First-principles data

Calculations on an N vacancy near the Si3N4-on-Si(001) interface after Cl addition to the defect (depth in Si = 0.1 Å, relative to interface 1) with DFT (r2SCAN) (remark: one site in one model; not checked against measurements) yield a Cl binding energy at fixed charge state q = +1 (free-atom reference, positive = bound) of 3.53 eV and a Cl binding energy at fixed charge state q = -1 (free-atom reference, positive = bound) of 2.67 eV. Calculations on the Cl-decorated V_O near the interface between Al2SiO5 and GaN(0001) (GaN(0001)/a-Al2SiO5, Ga face, interface 1, distance 0.8 Å into a-Al2SiO5) with hybrid DFT (HSE06) (remark: one site in one model; a lower structure may be missing; not checked against measurements) yield a binding energy with respect to free atomic chlorine (positive if favorable) for a Fermi level at the GaN valence band edge of 1.02 eV and a binding energy with respect to free atomic chlorine for a mid-gap Fermi level in GaN (positive means favourable) of 2.62 eV.